Calculated properties

According to PBEsol on HSE06 geometries, the tin-gold pair (SnSi–AuSi) in Si-I (charge +1, spin 1, about C3v symmetry, nucleus: Au with 3 Si at 2.42 Å and 1 Sn at 2.70 Å, part of the defect and with the most spin) (remark: the ground state is unsure) has a Voronoi atomic spin population ρ of 0.257 electrons.